Computed values

Within DFT (r2SCAN), a single Co ↔ In site swap in YCo2In in Pmma, No. 51 (charge: 0) is found to have a swap energy ΔE_swap for two nearby atoms of 1.23 eV.

CdZn2O3(010) in Cc, No. 9 (CdZnO termination above O, from the bulk band edges) was studied in DFT (r2SCAN), where its ionisation energy equals 5.77 eV.

Within r2SCAN+rVV10 with HSE06 band edges, the point defect Ge_As in Ba2AsSe3Br in Pnma, No. 62 (in the growth that favours it most) is found to have an energy of defect formation with the Fermi level at the gap centre of 0.72 eV.

The (101) surface of InBi in P4/nmm (ending in In over Bi) was studied in r2SCAN+rVV10, where its outward shift δz of outer In atoms with respect to mid-slab equals -0.35 Å.

In the lab, Gd2O3 (Ia-3) shows an electron affinity of 2.5 eV. Within DFT (r2SCAN), monoclinic Gd2O3(100) in C2/m, No. 12 (half a plane of O termination above GdO, from the bulk band edges) is found to have a CBM depth below vacuum of 2.13 eV.

TlYbS2(10-11) in R-3m, No. 166 (half a plane of Tl termination above S) was studied in DFT (r2SCAN), where its workfunction equals 4.96 eV.

The point defect V_Cd in ordered CdTe0.5Se0.5 in I-42d, No. 122 was studied in r2SCAN+rVV10 with HSE06 band edges, where its photoluminescence linewidth at 300 K for recombination of a conduction-band electron with the defect in charge state -1 equals 0.34 eV.

Within r2SCAN with HSE06 band edges, the point defect V_N in pyrite-type GeN2 is found to have a zero-phonon line energy E_ZPL for capture of a hole by the defect with charge -2 of 2.93 eV, a reorganization energy for hole capture by the q = -2 defect of 0.45 eV, an average phonon energy for hole capture in charge state -2 of 67 meV, a lower bound on the Huang–Rhys factor S for hole capture in charge state -2 of 6.6, a classical nonradiative hole-trapping barrier (defect charge -2 before capture) of 3.45 eV and a PL peak position for radiative hole capture by the -2 charge state of 2.48 eV.

Y2Si4CN6(010) in P21/c, No. 14 (Si termination above 2 N) was studied in DFT (r2SCAN), where its energy of occupied surface states above the valence band maximum equals 0.55 eV, its unoccupied surface-state position below the conduction band edge equals 0.52 eV and its mean in-plane tensile surface stress equals 0.6 N/m.

Within DFT (r2SCAN), the point defect V_P[0] in CuPS3 in P42/mnm, No. 136 (P-rich) is found to have a defect formation energy without geometry optimisation of 5.05 eV and a total moment difference (final − initial) of 0.9 μ_B.

Within DFT (r2SCAN), Al as a dilute alloying solute in Nb4N5 in I4/m, No. 87 (remark: it replaces Nb) is found to have a solution energy at the solubility limit of 1.07 eV and a relaxation volume ΔV_rel of -3.3 Å³ per solute atom.

Mg vacancy in Mg2Cd2TeSe3 in C2 was studied in DD-RSH-CAM (remark: further charges may be stable), where its (3+/2+) charge transition level above the VBM equals 0.21 eV, its (3+/2+) charge transition level below the CBM equals 2.80 eV, its (2+/0) charge transition level above the VBM equals 1.08 eV, its (2+/0) charge transition level below the CBM equals 1.93 eV, its (0/-) charge transition level above the VBM equals 1.44 eV and its (0/-) charge transition level below the CBM equals 1.58 eV.

S on O's site next to Zn on Ga's site in beta-Ga2O3 in C2/m was studied in hybrid DFT (HSE06), where its metastable (4+/3+) charge transition level above the VBM equals 0.46 eV, its metastable (4+/3+) charge transition level below the CBM equals 3.72 eV, its metastable (3+/2+) charge transition level above the VBM equals 2.38 eV, its metastable (3+/2+) charge transition level below the CBM equals 1.80 eV, its metastable (2+/+) charge transition level above the VBM equals 1.09 eV and its metastable (2+/+) charge transition level below the CBM equals 3.10 eV.

A dilute Ga solute in SrCo2Ge2 in I4/mmm was studied in DFT (r2SCAN) (remark: it replaces Ge; with a chemical potential of -0.37 eV for the replaced atom), where its impurity solution energy relative to its pure element equals 0.11 eV.

Within DD-RSH-CAM, La on Ba's site in Ba2Mg(BO3)2 in R-3m is found to have a (+/0) charge transition level above the VBM of 6.66 eV, a (+/0) charge transition level below the CBM of 1.80 eV, a (0/-) charge transition level above the VBM of 7.09 eV and a (0/-) charge transition level below the CBM of 1.38 eV.

A random alloy of Ge0.867Hg0.133Te in R3m was studied in r2SCAN+rVV10, where its volume per atom equals 27.3 A^3/atom.

Cu2BeGeS4(001) in I-42m, No. 121 (half a plane of Cu termination above 2 S, from the bulk band edges) was studied in DFT (r2SCAN), where its ionisation energy equals 4.52 eV.

N on Sb's site in ZrRhSb in F-43m was studied in hybrid DFT (HSE06) (remark: further charges may be stable), where its (0/-) charge transition level above the VBM equals 0.48 eV, its (0/-) charge transition level below the CBM equals 1.06 eV, its (-/2-) charge transition level above the VBM equals 0.73 eV, its (-/2-) charge transition level below the CBM equals 0.81 eV, its (2-/3-) charge transition level above the VBM equals 1.04 eV and its (2-/3-) charge transition level below the CBM equals 0.50 eV.

The (100) surface of monoclinic LaTaO4 in P21/c (ending in O over LaO, from the bulk band edges) was studied in hybrid DFT (HSE06), where its CBM depth below vacuum equals 1.91 eV.

The (101) surface of YPd2Si2 in I4/mmm (ending in half a plane of Y over Pd) was studied in DFT (r2SCAN), where its workfunction equals 3.44 eV.

The (10-10) surface of YbCuSi in P63/mmc (ending in half a plane of CuSi over half a plane of CuSi and 2 Yb) was studied in DFT (r2SCAN), where its surface energy per unit area equals 1.65 J m⁻².

The point defect Ga_Li in rhombohedral LiNbO3 in R3c, No. 161 was studied in hybrid DFT (HSE06) (remark: further charges may be stable), where its (2+/+) charge transition level above the VBM equals 4.25 eV and its (2+/+) charge transition level below the CBM equals 0.87 eV.

Within DFT (r2SCAN), BiScTeO6(10-12) in P-31c, No. 163 (O termination above O and O) is found to have an unoccupied surface-state position below the conduction band edge of 0.10 eV and a mean in-plane tensile surface stress of 0.3 N/m.

ordered CoGa0.75Al0.25(001) in P4/mmm, No. 123 (half a plane of Ga termination above Co, Ga, Co and Al) was studied in DFT (r2SCAN), where its surface energy per unit area equals 2.27 J m⁻².